Within PBEsol, TaVH [Cm, #8] (remark: without LO-TO splitting) is found to have a highest optical phonon frequency at Γ of 1549 cm-1.
Within PET-OMAD-S (machine-learned potential), CaMgC2N4 [C2/m, #12] (remark: without LO-TO splitting) is found to have a highest optical phonon frequency at Γ of 2077 cm-1.
Within PBEsol, Sc4InN5 [C2/m, #12] (remark: without LO-TO splitting) is found to have a highest optical phonon frequency at Γ of 595 cm-1.
Within LDA, ScBSe3 [I-4m2, #119] (remark: without LO-TO splitting) is found to have a highest optical phonon frequency at Γ of 608 cm-1.